the reaction of adsorbed IrF6 with adsorbed B to give adsorbed IrF5 and adsorbed BF on Ir(211) pre-covered with 3.7 B atoms per nm² (simulation cell of 1.09 nm² in the surface plane) was studied in r2SCAN+rVV10//rev-vdW-DF2 (remark: the same calculation in rev-vdW-DF2 missed its lab check on clean surfaces' barriers; the barrier may be too high, as the path starts above the reactants' lowest state), where its activation barrier from the separately adsorbed reactants equals 0.78 eV.

the reaction Rh(acac)(cod)* + O* → Rh(CH3C(O)CHC(CH2)O)(cod)* + OH* on Rh(111) precovered with 7.6 O per nm² (1.57 nm² cell, acac: acetylacetonate, cod: 1,5-cyclooctadiene) was studied in r2SCAN+rVV10//rev-vdW-DF2 (remark: the same calculation in rev-vdW-DF2 missed its lab check on clean surfaces' barriers; the layer rearranges into a higher form than its reference, and a lower one may exist; the layer has a lower arrangement that the search missed; the search may have missed a lower arrangement of the layer; the slab's lower magnetic state isn't used), where its activation barrier from the separately adsorbed reactants equals 1.40 eV.

Within RPBE//rev-vdW-DF2, the reaction Ru(PhEt)(chd)* + O* → Ru(chd)* + cyclo[C(CH2CH3)CH(O)CHCHCHCH]* on Ru(10-15) precovered with 5.9 O per nm² (1.69 nm² cell, PhEt: ethylbenzene, chd: 1,3-cyclohexadiene) (remark: a bond is so stretched that an adsorbate may be little more than its pieces; the layer rearranges into a higher form than its reference, and a lower one may exist; the search may have missed a lower arrangement of the layer; the barrier may be too low, as DFT didn't follow the whole path; only an estimate, as no saddle converged) is found to have an activation barrier from the separately adsorbed reactants of 1.45 eV.

HfI4* + SiH3* → HfI3* + SiH3I* on Si-terminated HfSi(210), indexed in the b < c < a setting was studied in r2SCAN+rVV10//rev-vdW-DF2 (remark: the same calculation in rev-vdW-DF2 missed its lab check), where its activation barrier from the separately adsorbed reactants equals 0.69 eV.

the reaction Ti(CH3CH(CH3)O)4* + H* → Ti(CH3CH(CH3)O)3* + CH3CH(CH3)OH* on Si/Ti-terminated Ti5Si3(0001) was studied in rev-vdW-DF2 (remark: this method missed its lab check; the program warned about an electronic state; the saddle is only one stage's, and another may be higher; a much lower path may exist; DFT didn't follow the whole path), where its activation barrier from the separately adsorbed reactants equals 2.75 eV.

the reaction Mo(C6H6)2* + O* → Mo(cyclo[CCHCHCHCHCH])(C6H6)* + OH* on Mo(321) precovered with 10.8 O per nm² (simulation cell of 1.67 nm² in the surface plane) was studied in rev-vdW-DF2 (remark: this method missed its lab check on clean surfaces' barriers; includes a transfer of charge that depends on the cell, and is probably overstated; an adsorbed state may be short-lived; it may split as it lands; the barrier may be too high, as the path starts above the reactants' lowest state), where its activation barrier from the separately adsorbed reactants equals 2.38 eV.

Within optB88-vdW//rev-vdW-DF2, the reaction Cu(dmap)* + H* → Cu* + Hdmap* on Al/Cu-terminated θ-CuAl2(101) (Hdmap: 1-dimethylamino-2-propanol, dmap: 1-dimethylamino-2-propoxide) (remark: the same calculation in rev-vdW-DF2 missed its lab check; the surface itself rearranges; only an estimate, as no saddle converged) is found to have an activation barrier from the separately adsorbed reactants of 1.48 eV.

the Langmuir–Hinshelwood step WCl6* + AlH3* → WCl5* + AlH3Cl* on W(110) was studied in optB88-vdW//rev-vdW-DF2 (remark: the same calculation in rev-vdW-DF2 missed its lab check; close to its periodic image, so may depend on the cell's size; the path may rise further; only an estimate, as no saddle converged; further bonds break past the saddle), where its activation barrier from the separately adsorbed reactants equals 0.52 eV.

O* + NH2* → OH* + NH* on Al-terminated Ni2Al3(10-11) was studied in rev-vdW-DF2 (remark: this method missed its lab check), where its activation barrier from the separately adsorbed reactants equals 1.16 eV.

the reaction NH3* + I* → NH2* + HI* on Al-terminated D023-ZrAl3(110) was studied in RPBE//rev-vdW-DF2, where its activation barrier from the separately adsorbed reactants equals 2.01 eV.

Within r2SCAN+rVV10//rev-vdW-DF2, the reaction Si3H8* + F* → SiH3SiH2SiH2* + HF* on Si-terminated IrSi(011) (axes b < a < c) precovered with 5.1 F per nm² (simulation cell of 1.57 nm² in the surface plane) (remark: the same calculation in rev-vdW-DF2 missed its lab check on clean surfaces' barriers; an adsorbed state may be short-lived; it may split as it lands; the surface itself rearranges; the layer rearranges into a higher form than its reference, and a lower one may exist; the barrier may be too high, as the path starts above the reactants' lowest state; only an estimate, as no saddle converged; further bonds break past the saddle) is found to have an activation barrier from the separately adsorbed reactants of 0.59 eV.

Within r2SCAN+rVV10//rev-vdW-DF2, the reaction SiCH3* + H* → CH4* + Si* on Mo/Si-terminated tetragonal MoSi2(110) (remark: the same calculation in rev-vdW-DF2 missed its lab check) is found to have an activation barrier from the separately adsorbed reactants of 2.49 eV.